{"formula": "amorphous Si3N4 with 4.3 NH2 and 4.3 NH per nm²", "case": "MoCl5 adsorbed on a full inhibitor layer of methanesulfonic acid (bound by MeSO3H + NH2* → CH3SO3* + NH3; 3.4 per nm²), 1.16 nm² cell", "xc": "transition-state theory on optB88-vdW//r²SCAN+rVV10", "remark": "not checked against measurements; one patch of a glass that a learned potential made; the slab has a lower form; with estimated vibrations", "log10 of the rate constant of molecular desorption in s⁻¹ (250 °C)": 11.0, "log10 of the rate constant of molecular desorption in s⁻¹ (400 °C)": 12.8}
{"formula": "amorphous SiO2 with a methylated surface, used as a model of SiOCH, having 2.8 Si-CH3 and 1.4 OH per square nanometer", "case": "tricarbonyl(1,3-cyclohexadiene)ruthenium adsorbed on a full inhibitor layer of bis(dimethylamino)dimethylsilane (bound by SiMe2(NMe2)2 + H* → SiC4H12N* + C2H7N; 0.7 per nm²), surface cell area 1.45 nm²", "xc": "transition-state theory on r²SCAN+rVV10", "remark": "not checked against measurements; one patch of a glass that a learned potential made; the slab may have a lower form; with estimated vibrations", "log10 of the rate constant of molecular desorption in s⁻¹ (150 °C)": 11.9}
{"formula": "bare Ru(0001) surface", "case": "bis(ethylcyclopentadienyl)ruthenium adsorbed on a full inhibitor layer of acetic acid (bound by AcOH → C2H3O2* + ½ H2; 7.6 per nm²), less one molecule per cell,, surface cell area 1.57 nm²", "xc": "transition-state theory on r²SCAN+rVV10", "remark": "not checked against measurements; with estimated vibrations", "log10 of the rate constant of molecular desorption in s⁻¹ (150 °C)": 11.8}
{"formula": "2×1-reconstructed Si(100) with both atoms of each dimer terminated by one H apiece", "case": "butanethiol adsorbed, surface cell area 1.18 nm²", "xc": "transition-state theory on HSE06-D3(BJ)//r²SCAN+rVV10", "remark": "not checked against measurements", "log10 of the rate constant of molecular desorption in s⁻¹ (150 °C)": 12.0, "log10 of the rate constant of molecular desorption in s⁻¹ (250 °C)": 12.9}
{"formula": "bare W(110) surface", "case": "HfCl4 adsorbed on a full inhibitor layer of diethyl disulfide (bound by Et2S2 → 2 C2H5S*; 2.7 per nm²), surface cell area 1.48 nm²", "xc": "transition-state theory on r²SCAN+rVV10", "remark": "not checked against measurements; with estimated vibrations", "log10 of the rate constant of molecular desorption in s⁻¹ (150 °C)": 12.4}
{"formula": "amorphous Al2O3 with 7.2 OH per nm²", "case": "tetrakis(dimethylamido)molybdenum adsorbed on a full inhibitor layer of bis(dimethylamino)dimethylsilane (bound by SiMe2(NMe2)2 + H* → SiC4H12N* + C2H7N; 1.8 per nm²), 1.11 nm² cell", "xc": "transition-state theory on optB88-vdW//r²SCAN+rVV10", "remark": "not checked against measurements; one patch of a glass that a learned potential made; the slab has a lower form; with estimated vibrations", "log10 of the rate constant of molecular desorption in s⁻¹ (150 °C)": 9.9, "log10 of the rate constant of molecular desorption in s⁻¹ (250 °C)": 11.6, "log10 of the rate constant of molecular desorption in s⁻¹ (350 °C)": 12.7}
{"formula": "bare Cu(111) surface", "case": "tricarbonyl(2,3-dimethylbutadiene)ruthenium adsorbed on a full inhibitor layer of ethanol (bound by EtOH → C2H5O* + ½ H2; 4.7 per nm²), surface cell area 1.48 nm²", "xc": "transition-state theory on optB88-vdW//r²SCAN+rVV10", "remark": "not checked against measurements; with estimated vibrations", "log10 of the rate constant of molecular desorption in s⁻¹ (150 °C)": 12.2}
{"formula": "clean TiN(100) surface", "case": "HfCl4 adsorbed on a full inhibitor layer of butanal (bound by butanal → C4H7O* + ½ H2; 5.6 per nm²), less one molecule per cell,, surface cell area 1.78 nm²", "xc": "transition-state theory on r²SCAN+rVV10", "remark": "not checked against measurements; it binds more strongly between the inhibitors; with estimated vibrations", "log10 of the rate constant of molecular desorption in s⁻¹ (150 °C)": 12.5}
{"formula": "amorphous HfO2 with 6.7 OH per nm²", "case": "tetrakis(dimethylamido)hafnium adsorbed on a full inhibitor layer of methanesulfonic acid (bound by MeSO3H + OH* → CH3SO3* + H2O; 4.2 per nm²), less one molecule per cell,, 1.19 nm² cell", "xc": "transition-state theory on rev-vdW-DF2//r²SCAN+rVV10", "remark": "not checked against measurements; one patch of a glass that a learned potential made; the reference layer relaxed to a lower form; with estimated vibrations", "log10 of the rate constant of molecular desorption in s⁻¹ (150 °C)": 11.7}
{"formula": "clean C54-TiSi2(001)", "case": "tricarbonyl(trimethylenemethane)ruthenium adsorbed on a full inhibitor layer of butanal (bound by butanal → C4H7O* + H*; 3.8 per nm²), surface cell area 1.57 nm²", "xc": "transition-state theory on rev-vdW-DF2//r²SCAN+rVV10", "remark": "not checked against measurements; the inhibitors move aside, over an unknown barrier; the slab has a lower form; with estimated vibrations", "log10 of the rate constant of molecular desorption in s⁻¹ (150 °C)": 12.0}
{"formula": "OH-terminated 4H-SiC(0001) (one OH per surface Si atom)", "case": "Mo(CO)6 adsorbed, surface cell area 0.98 nm²", "xc": "transition-state theory on HSE06-D3(BJ)//r²SCAN+rVV10", "remark": "not checked against measurements; on the hexagonally stacked one of this polytype's two terraces", "log10 of the rate constant of molecular desorption in s⁻¹ (150 °C)": 12.6}